First-principles data

| Formula | Space group | System | Method | Remark | Result |
|---|---|---|---|---|---|
| cubic Rb2GeF6 | Fm-3m | - | a calculation of effective masses (r²SCAN on HSE06's structure, without spin-orbit coupling) | - | electron effective mass for density of states calculations 0.61 m₀; hole density-of-states effective mass 35.33 m₀; average hole effective mass 19.78 m₀; minimum energy separation to the next conduction band for states near the CBM 3.34 eV; smallest principal value of the conduction-band effective mass tensor 0.62 m₀; electron effective mass in the heaviest direction 0.62 m₀ |
| CaV2O6 | C2/m | temperature: 300 | HSE06 hybrid DFT | - | HSE06 BTE lattice thermal conductivity κL in the best-conducting direction at 300 K 5.70 W/(m K); average isotopically pure lattice thermal conductivity at 300 K (BTE, HSE06) 3.56 W/(m K); four-phonon scattering fraction for heat-carrying phonons at 300 K (BTE, HSE06) 28.1 %; phonon mean-free-path at a normalised accumulated thermal conductivity of 0.5 at 300 K (Peierls–Boltzmann equation, HSE06) 4.3 nm; BTE-calculated a-axis lattice thermal conductivity κL at T = 300 K at the HSE06 level 2.00 W/(m K); BTE-calculated LTC along the b axis at 300 K using HSE06 5.70 W/(m K) |
| TiTa2Nb2 | R-3m | - | anisotropic Eliashberg theory in PBEsol, with spin-orbit coupling | - | superconducting critical temperature from the anisotropic Eliashberg equations with spin-orbit interaction 13.6 K |
| Ag2CuFeO4 | P2/m | - | r²SCAN+U | - | average volume per atom 12.1 Å^3/atom |
| ZnBeO2 | I-42d | - | a model fitted to full electron-phonon transport (PBEsol, on bands fitted to HSE06's) | - | maximum n-type power factor 5 μW/(cm K²) |
| TiGeO3 | R-3 | - | derived from AMSET without the carriers' screening of phonons (r²SCAN's bands fitted to HSE06's, with spin-orbit coupling), and from the phonons' Boltzmann equation (r²SCAN+rVV10) | - | figure of merit zT at 900 K and optimal hole doping, with κl scaled from its 300 K value 0.067 |
| HfZrO4 | P-1 | - | HSE06 hybrid DFT | - | calculated band gap 5.37 eV |
| Al4C2SeS | I-4 | - | a model fitted to full electron-phonon transport (PBEsol, on bands fitted to HSE06's, with spin-orbit coupling) | not converged | highest direction-averaged hole power factor (PF), modeled by a fit to full matrix elements 20 μW/(cm K²) |
| YGeTe3 | R-3 | - | r²SCAN+rVV10 | - | total magnetic moment per atom 0.00 μ_B/atom |
| MgZn7O8 | Cm | - | r2SCAN meta-GGA | - | bulk modulus K 147 GPa |
| SrPd2Zn2 | I4/mmm | - | r2SCAN meta-GGA | - | modulus of rigidity 22 GPa; Young's modulus 60 GPa |
| HgAsP | R3m | (01-15) surface | r²SCAN+rVV10 | may be polar | surface energy 0.52 J m⁻² |
| AuGaSn | P4/nmm | - | r2SCAN meta-GGA | - | r2SCAN square-wire resistivity ρ (w = 8 nm, T = 300 K) 32.1 uOhm cm |
| LuMoO4 | C2/c | temperature: 300 | Boltzmann equation in the hybrid HSE06 | without scattering by spins | average lattice thermal conductivity at 300 K from the Boltzmann transport equation (HSE06) 5.38 W/(m K); LTC in the most thermally resistive direction at 300 K from the phonon Boltzmann equation at the HSE06 level 4.37 W/(m K); max-to-min anisotropy ratio of the phonon thermal conductivity at 300 K from HSE06 BTE calculations 1.39 |
| TbCrTeO6 | P-31c | gap: HSE06, wavelength: 193, thickness: 500 | r²SCAN+U with independent particles and HSE06's gap, at long wavelengths | - | n(0) (IPA) 1.94; static birefringence Δn (IPA) 0.080 |
| Ga4TeSe3 | P63mc | - | r²SCAN+D4 | - | static dielectric constant κ 9.4 |